| compound | space group | method | magnetic moment per atom [μB/atom] |
|---|---|---|---|
| NaW2O6 | P4/mmm, no. 123 | r²SCAN | 0.00 |
| Cr2O3F | Cmcm, no. 63 | r²SCAN+U | 0.83 |